{"compound": "a-InGaZnO4 (low density, 5.53 g/cc)", "system": "In atom (bonded to 5 O; 3.82 Å from the defect) at an O vacancy (charge +2; the missing O was bonded to 2 In and 1 Ga; nearest metals In at 2.4 Å, In at 2.5 Å, Ga at 2.9 Å, Ga at 3.0 Å and Zn at 3.1 Å)", "method": "LAK on r2SCAN geometries", "remark": "such values missed their lab check, which had only other elements; a learned potential made the glass; the sign means little, as η is near 1", "¹¹⁵In C_Q [MHz]": -185}
{"compound": "SF4 adsorbed on Ru(0001)-(2×2)-O with 0.25 ML O in hcp hollows", "system": "coverage 0.99 per nm², intact", "method": "r2SCAN+rVV10", "remark": "at best metastable, as a reacted form is lower in r2SCAN+rVV10; a bond of the surface opens", "minimum S-Ru distance between adsorbate S and surface Ru [Å]": 2.35, "minimum F-Ru distance between adsorbate F and surface Ru [Å]": 2.19, "largest adsorption-induced change in S-F bond length [Å]": 0.180}
{"compound": "a-SiO2 in the dried state (surface concentration of free OH: 1.4/nm²) with Si sites that are strained and exposed", "system": "reaction HfCl4 → HfCl3* + Cl* at a full inhibitor layer of butanethiol (bound by BuSH → C4H9S* + H*; 0.7 per nm²), 1.45 nm² cell", "method": "HSE06-D3(BJ)//r2SCAN+rVV10", "remark": "not checked against measurements; from a constrained structure, not a true saddle; one patch of a glass that a learned potential made; the slab has a lower form", "ΔE_TS (vs. separated reactants) [eV]": -1.09, "activation energy from the adsorbed state [eV]": 0.02, "ΔE‡ shift of the TS level by the inhibitor (inhibited − uninhibited, best site on each) [eV]": 0.00}
{"compound": "silicon (100)-(2×1) with a single hydrogen on each dimer atom", "system": "etch step H2O2(g) → H2O (near the surface, with no covalent bond to it) + O (on the site's own Si and its neighbour Si), with the surface's Si-Si parted (the first reaction of H2O2 near the Si-H end group's bond of (*Si)2(*SiH)SiH), 1.18 nm² cell", "method": "transition-state theory on rev-vdW-DF2//r2SCAN+rVV10", "remark": "r2SCAN+rVV10 missed its lab check on barriers; another bond may react more easily", "log10 of the reaction rate per free site (s⁻¹) from the gas at 1 Torr and 25 °C": -4.2, "log10 of the reaction rate per free site (s⁻¹) from the gas at 1 Torr and 250 °C": -1.3, "log10 of the reaction rate per free site (s⁻¹) from the gas at 1 Torr and 600 °C": 0.4, "log10 of the surface reaction rate constant in s⁻¹ at 25 °C, from the adsorbed state": 2.1, "log10 of the surface reaction rate constant in s⁻¹ at 250 °C, from the adsorbed state": 6.5, "log10 of the surface reaction rate constant in s⁻¹ at 600 °C, from the adsorbed state": 8.9}